First-principles data

formula & symmetry & system & theory & remark & result \\
\hline
Zr$_2$GaSb$_3$ & P-4m2 & applied [100]–[001] shear of +1.2% & r2SCAN & without LO-TO splitting & top zone-centre optical mode 201 cm-1 \\
BaGa$_2$H$_2$ & P-3m1 & - & mBEEF & - & density of states within about 0.2 eV of the Fermi energy 0.048 states/eV per atom \\
Zr$_2$PdSb$_3$ & P-4m2 & - & r2SCAN & - & intrinsic resistivity at 300 K 40 micro-ohm cm \\
O4 Pb1 Pt1 & I4$_{1}$md, no. 109 & - & PBEsol & - & atomic volume 12 A^3/atom \\
Nb$_3$In & Cmcm & - & PBEsol & - & E$_{form}$ 0.0 eV atom⁻¹ \\
Mg6Se5S & P-62m & - & LDA & - & effective mass of electrons 0.14 m0 \\
Zn$_2$SSe & R3m & - & r2SCAN & - & atomic volume 21 A^3/atom \\
CdZn$_3$S$_4$ & P-4m2 & - & r2SCAN & doubtful & c-axis lattice thermal conductivity at 300 K 9.920 W/m-K \\